First-principles data

H/Si0.5Ge0.5(100)-(2×1) at a coverage of one H on each dimer atom, etch step (*Ge)(*Si)(*SiH)Ge(OH) + H2O(g) + H2O(g) → (*Ge)(*Si)Ge(OH)2 + *SiH2 + H2O(g) (H2O breaking the Ge-Si dimer bond, with a second H2O as the proton's relay), Ge site, starting neighbours O 1.81 Å, Si 2.40 Å, Si 2.48 Å, Ge 2.45 Å, the 2.48 Å bond breaks, 1.22 nm² surface cell / r2SCAN+rVV10 (remark: one random arrangement of the alloy; the saddle covers only part of the step) / transition-state shift in the cell's outward dipole moment, referenced to the surface before the step 0.17 e Å / Hirshfeld (stockholder) charge of the reacting germanium atom in the activated complex 0.31 e / Hirshfeld (stockholder) charge of the reacting silicon atom in the activated complex -0.07 e
fluorinated β-Ga2O3(010), θ(F) = 11.6 nm⁻², ligand transfer F* + B(CH3)3 → CH3* + BF(CH3)2, which hands CH3 to a top Ga atom (originally bonded to 3 F and 2 O), 1.37 nm² surface cell / RPBE//r2SCAN+rVV10 (remark: not checked against measurements; the surface is metastable, as it has a lower form) / adsorption energy before reaction (negative if bound) 0.63 eV / reaction energy from the separated reactants to the separated products -0.64 eV / E(adsorbed products) − E(separated reactants) -0.45 eV / desorption energy (E_des) of the gas-phase product -0.19 eV
CH3O adsorbed on Ru(0001) already carrying 11.8 F adatoms per square nanometre, surface cell area 1.02 nm² / rev-vdW-DF2 / shortest O-Ru distance (adsorbate O, surface Ru) 2.07 Å / carbon–hydrogen bond length in the adsorbate 1.10 Å / carbon–oxygen bond length in the adsorbate 1.48 Å
low-density a-InGaZnO4 (ρ = 5.53 g/cm³), O atom (bonded to 1 In, 1 Ga and 1 Zn; 3.21 Å from the defect) at interstitial H (charge +1; as a hydroxyl; nearest metals Ga at 2.3 Å, Zn at 2.3 Å, Zn at 2.7 Å, Ga at 2.8 Å and In at 3.0 Å) / LAK on r2SCAN geometries (remark: such values missed their lab check; a learned potential made the glass) / nuclear quadrupole coupling constant C_Q of ¹⁷O -3.74 MHz
2H-molybdenum disulfide (P6_3/mmc, No. 194), W(i) center / DD-RSH-CAM (remark: a lower state may be missing; spin-orbit coupling matters here, and is left out; less sure for a partly filled d or f shell; a charge may not be stable; this method missed its lab check) / (+2/+1) CTL below the CBM 0.63 eV / (+1/0) CTL below the CBM 0.45 eV / (0/−1) CTL below the CBM 0.22 eV
β-Si3N4(0001) at surface densities of 6.0 Cl nm⁻² and 6.0 NH nm⁻², etch step (*N)2SiCl2 + HF(g) → (*N)SiCl2F + *NH (HF breaking the Si-N back bond; once the site has reacted with 1 HCl; the site also has a dative bond to *NH2), 1.50 nm² surface cell / rev-vdW-DF2//r2SCAN+rVV10 (remark: not checked against measurements; includes the relief of any strain from the step before; other bonds change too) / product energy relative to the separated reactants -1.77 eV
cleavage of the Si–O bond by aqueous F⁻ in the Si(OH)2F-OSiH3 cluster model of SiO2, 1 extra explicit H2O, 1 M etchant, associative mechanism / PBE0-D3(BJ)/SMD//B3LYP-D4 (remark: this method missed its lab check; with so few waters the barrier may be far off) / overall free-energy barrier ΔG‡ (25 °C, largest climb from the reactants or any earlier minimum) 56.2 kJ mol⁻¹ / log10 of the Eyring rate constant per bond (s⁻¹) at 25 °C and 1 M etchant 3.0
F-decorated V_N near the interface of h-BN on 1L MoS2, 1.8 Å into the h-BN from interface 1 / HISS (remark: one site in one model; a metastable level in HSE06; includes a wider rearrangement of the stack; its depth differs with its charge; the same calculation in HSE06 missed its lab check) / thermodynamic charge transition level ε(+1/0) relative to the valence band maximum of monolayer MoS2 0.97 eV
4H-silicon carbide, As(Si)–Cl(C) complex, hh configuration (C at an h site, Si at an h site), magnetic moment 0 μB in charge state 0 and 1 μB in charge state -1 / HSE06 (remark: depends on the cell's size; such barriers missed their lab check, and real ones can be far lower) / classical e⁻ capture barrier (CCD curve crossing, q_initial = 0) 0.13 eV / Marcus barrier for electron capture in charge state 0 0.12 eV
Gd/F co-substituted polar orthorhombic HfO2, Gd at 6.25% of the cation sublattice and F at 3.12% of the anion sublattice, all stresses relaxed to zero, one SQS model Hf30Gd2O62F2, homogeneous (not domain-wall) switching with polar and spacer layers swapped / r2SCAN+rVV10 (remark: not checked against measurements) / ΔE(reversed − initial), same dopant site occupancy 31.4 meV per formula unit / ½ΔP on switching, c-axis component 50.5 μC/cm²
AlOs (Pm-3m, No. 221), vacancy-assisted lithium migration, replacing aluminum, with an aluminum-site vacancy as its partner / RPBE on r2SCAN geometries (remark: the same calculation in r2SCAN missed its lab check; a lower, disordered structure isn't counted; a lower path may be missing) / diffusion activation energy at constant vacancy concentration 2.82 eV
amorphous mixed oxide of indium, gallium and zinc in the atomic proportions 2:3:1, O atom (neighbours Ga at 1.87 Å (which has 4 O), Ga at 1.94 Å (5 O), In at 2.29 Å (6 O)), melt-quench model no. 5, without defects, 1 eV smearing, energy calibration from the experimental ZnO peak position / r2SCAN with a full core hole (remark: such values missed their lab check; a learned potential made the glass) / photon energy at which the O K-edge absorption cross section first reaches 0.25 Mb 531.98 eV / normalized first moment of the O K-edge XAS spectrum over 528–548 eV 538.38 eV / E_peak (O K-edge XAS, peak 1 of 4) 533.8 eV / O K-edge NEXAFS peak energy (2nd peak out of 4) 536.9 eV / O K-edge absorption peak energy (3rd of 4 peaks) 539.3 eV / energy of the 4th of 4 peaks in the oxygen K-edge X-ray absorption spectrum 544.3 eV
alpha-cristobalite SiO2 (101) surface carrying 4.9 × 10¹⁴ single silanols/cm², band of the bend of OH bonded to Si (the 3rd highest in wavenumber of 3 such; one mode per cell) at the reacting site before the step Ge-O-H* + Hf(NMe2)4 → Ge-O-Hf(NMe2)3* + HNMe2 (earlier: GeCl4 binds at O-H and loses Cl as HCl, then H2O replaces the grafted group's Cl with OH, releasing HCl (three times)), cell area 1.6 nm² / PBEsol (remark: not checked against measurements; rough, from few k-points) / absolute IR intensity A per cell (E ∥ surface, both directions summed) 61 km/mol
In2O3 (Ia-3) doped on O sites at an atomic ratio Se/(Se + O) = 4.17% (1.9×10²¹ cm⁻³), periodic charge-neutral doping, pristine r2SCAN lattice constants, SOC not included / TASK on r2SCAN geometries (remark: not checked against measurements) / conduction band velocity normalized to the undoped band's at the level one electron per dopant would reach (corrected for the dopant array's band folding) 0.99 / fraction of spectral weight remaining in the unfolded conduction band at the one-electron-per-dopant filling level 93 % / fraction of conduction-band weight on selenium at the level one electron per dopant would fill to 3.1 % / replaced-atom character of the undoped conduction band at the energy corresponding to a filling of one electron per dopant 1.9 %
the product complex of the gas-phase ligand exchange Nb(N(CH3)2)5 + BH3 → NbH(N(CH3)2)4 + BH2N(CH3)2, singlet / ωB97X-D3(BJ) / r_B–N (bond formed during the reaction) 1.57 Å / Mayer bond order for the boron–nitrogen bond established in the course of the reaction 0.75
the gas-phase reaction Ru(tmm)(CO)2 + C6H5OH → RuH(OC6H5)(tmm)(CO)2, second reactant: a molecular model of a phenolic hydroxyl; surface modeled: an oxidised carbon mask, or a resist; tmm: trimethylenemethane / PBE0-D3(BJ)//ωB97X-D3(BJ) (remark: not checked against measurements; a species has a lower, rearranged form; a species is a high-lying triplet, not what would really form) / ΔrH(298 K) 127.2 kJ mol⁻¹